Compound	Case	Theory	Result
gaseous Al(NEt2)2	name: bis(diethylamido)aluminium	ωB97X-D3(BJ)	Al–N distance (center to ligand) 1.797 Å; N-Al-N bond angle 119 degrees
the gas-phase reaction Al(CH3)3 + Si(NH2)4 → Al(CH3)2(NH2) + Si(CH3)(NH2)3	second reactant: a molecular model of an amino group; surface modeled: silicon nitride	ωB97X-D3(BJ)	length of the newly formed Al–N bond in the first product 1.78 Å; Mayer bond order (MBO) of the newly formed Al–N bond in the first product 1.20; charge on Al in the first product from Hirshfeld population analysis 0.58 e; length of the new silicon–carbon bond in the second reaction product 1.87 Å; Mayer bond order (MBO) of the newly formed Si–C bond in the second product 1.12; q(Si) (Hirshfeld, second product) 0.45 e